r2SCAN ΔSCF run on diamond-cubic Ge, N–Al complex (N_Ge–Al_Ge), at the measured lattice, charge 0, atom: Ge with 3 Ge at 2.44 to 2.48 Å and 1 Al at 2.51 Å, 2.5 Å from the defect (remark: such values missed their lab check; one k-point can split like atoms by about 0.3 eV) finished: Ge 2p core-level binding energy shift from the defect-free crystal = -0.38 eV, initial-state contribution to the Ge 2p core-level shift relative to the perfect crystal = -0.38 eV, core-hole screening component of the germanium 2p XPS chemical shift vs. the defect-free crystal = 0.00 eV